compound & symmetry & case & theory & remark & result \\
\hline
triclinic CaMgP$_2$O$_7$ & P$\bar{1}$ & (001) surface plane, terminated by 2 O over O & r²SCAN & - & energy of occupied surface states above the valence band maximum 0.30 eV; mean tensile surface stress (τ$_{11}$ + τ$_{22}$)/2 1.7 N/m \\
monoclinic Cs$_2$CrH$_4$F$_{10}$ & P2$_1$/c & (001) surface plane, terminated by half a plane of F over H, half a plane of F and Cs & r2SCAN+U & - & energy of occupied surface states above the valence band maximum 0.33 eV; mean tensile surface stress (τ$_{11}$ + τ$_{22}$)/2 0.2 N/m \\
pyrite-type MgTe$_2$ & - & (210) surface plane, terminated by half a plane of Te over half a plane of Mg, half a plane of Te and Te & r2SCAN+rVV10 & - & energy of occupied surface states above the valence band maximum 0.10 eV; mean tensile surface stress (τ$_{11}$ + τ$_{22}$)/2 0.6 N/m \\
orthorhombic Cs$_2$DyCl$_5$ & Pnma & (100) surface plane, terminated by 2 Cl over Cs, Cl, Dy and Cs & r2SCAN+rVV10 & 4f levels left out & energy of occupied surface states above the valence band maximum 0.27 eV; mean tensile surface stress (τ$_{11}$ + τ$_{22}$)/2 0.0 N/m \\
orthorhombic Na$_3$Ca$_2$BiO$_6$ & Fddd & (103) surface plane, terminated by O over Na$_3$Ca$_2$BiO$_4$ & r²SCAN & - & energy of occupied surface states above the valence band maximum 0.67 eV; depth of empty surface states below the conduction band minimum 0.17 eV; mean tensile surface stress (τ$_{11}$ + τ$_{22}$)/2 1.3 N/m \\
monoclinic Sr$_3$W$_2$O$_9$ & C2/c & (10$\bar{2}$) surface plane, terminated by O over O and O & r²SCAN & - & energy of occupied surface states above the valence band maximum 0.17 eV; mean tensile surface stress (τ$_{11}$ + τ$_{22}$)/2 0.3 N/m \\
CaSi2B2O8 & P-1 & (001) surface, ending in O over O and O & r²SCAN & - & energy of occupied surface states above the valence band maximum 0.18 eV; depth of empty surface states below the conduction band minimum 1.94 eV; mean tensile surface stress (τ$_{11}$ + τ$_{22}$)/2 3.3 N/m \\
Sr2CaMoO6 & Pmmn & (100) surface, ending in half a plane of O over O, Sr2CaMoO2, O and 2 O & r²SCAN & - & energy of occupied surface states above the valence band maximum 0.52 eV; mean tensile surface stress (τ$_{11}$ + τ$_{22}$)/2 2.0 N/m \\
orthorhombic YMgScSe$_4$ & Imma & (011) surface plane, terminated by half a plane of Y over Mg & r2SCAN+rVV10 & - & energy of occupied surface states above the valence band maximum 0.40 eV; mean tensile surface stress (τ$_{11}$ + τ$_{22}$)/2 0.4 N/m \\
half-Heusler ZrCoBi & - & (110) surface plane, terminated by ZrCoBi over ZrCoBi & r²SCAN & - & energy of occupied surface states above the valence band maximum 0.14 eV; depth of empty surface states below the conduction band minimum 0.62 eV; mean tensile surface stress (τ$_{11}$ + τ$_{22}$)/2 1.4 N/m \\
MgZnS2 & Pmc21 & (110) surface, ending in MgZnS2 over MgZnS2 & r²SCAN & - & energy of occupied surface states above the valence band maximum 0.16 eV; mean tensile surface stress (τ$_{11}$ + τ$_{22}$)/2 0.0 N/m \\
orthorhombic TlCdBr$_3$ & Pnma & (101) surface plane, terminated by Tl over Br, Tl, Br, Br and Cd & r2SCAN+rVV10 & - & energy of occupied surface states above the valence band maximum 0.12 eV; depth of empty surface states below the conduction band minimum 0.81 eV; mean tensile surface stress (τ$_{11}$ + τ$_{22}$)/2 0.1 N/m \\